monoclinic ordered Al₀.₅Ga₁.₅S₂Te (Cm)
functional: DFT-PBEsol
remark: doubtful
me*: 0.36 mₑ

cubic Mn₃Rh (Pm-3m), biaxially strained by +2.25% in the (001) plane, cell otherwise fixed
functional: DFT-r2SCAN
remark: doubtful
frequency of the lowest Γ-point optical mode (negative values denote imaginary frequencies): 222.6 cm^-1

rhombohedral Pb₃CdSe₂Te₂ (R-3m)
functional: PET-OMAD-S (machine-learned potential)
Hill shear modulus: 24.26 GPa
E_VRH: 62.50 GPa
single-crystal elastic constant C11: 74.62 GPa
single-crystal elastic constant C12: 36.67 GPa
single-crystal elastic constant C13: 35.59 GPa
single-crystal elastic constant C33: 77.42 GPa

rhombohedral CdHg₆Te₇ (R3m), using the MgHg₆Te₇ cell parameters
functional: DFT-r2SCAN
frequency of the lowest Γ-point optical mode (negative values denote imaginary frequencies): 13.05 cm^-1

ZrRhPdCu (Pmmm)
functional: rev-vdW-DF2
remark: doubtful: it includes the strain energy of another functional's geometry
E_form: -0.62 eV/atom

hexagonal LaPd₃Au₂ (P6/mmm)
functional: DFT-PBEsol
resistivity–mean free path product in the basal plane: 21.72 10⁻¹⁶ Ω m²
ρ × λ parallel to the c axis: 11.16 10⁻¹⁶ Ω m²
Poisson's ratio νH in the Hill approximation: 0.328
longitudinal sound speed in the polycrystalline material: 4.191 km/s
transverse wave speed cT in a polycrystalline solid: 2.120 km/s
θD from elastic constants: 265.5 K

cubic MgZr₃P (Pm-3m)
functional: DFT-PBEsol
E_form: -0.36 eV/atom

tetragonal Al₄NP₂Sb (P-4m2), +1.6% biaxial strain parallel to (110)
functional: r2SCAN+SOC
energy relative to the unstrained structure: 4.624 meV atom⁻¹
average in-plane normal stress (+ tensile, − compressive): 2.370 GPa

orthorhombic CaYC₄ (Cmmm), +2% [001] uniaxial strain
functional: DFT-PBEsol
electronic DOS in a window of about ±0.2 eV centered on the Fermi energy: 0.152 states/eV per atom
energy relative to the unstrained structure: 2.821 meV atom⁻¹
uniaxial normal stress (compression negative): 3.056 GPa

orthorhombic PtAg₂ (Cmcm)
functional: DFT-r2SCAN
lattice parameter along the a axis: 8.514 Å
lattice parameter b: 4.994 Å
lattice parameter c: 4.671 Å
crystallographic density Dx: 13.74 g/cm^3
average nearest-neighbor distance: 2.775 Å

tetragonal YSc₂Au₃ (P4/mmm)
functional: DFT-PBEsol
frequency of the lowest Γ-point optical mode (negative values denote imaginary frequencies): 49.35 cm^-1

cubic La₃CoSn (Pm-3m)
functional: DFT-r2SCAN
E_form: -0.47 eV/atom